Within BLYP, the (110) surface of TiTaNbIr in F-43m (11.2 Å film) is found to have a N(E) within ~0.2 eV of E_F of 0.974 states/eV per atom.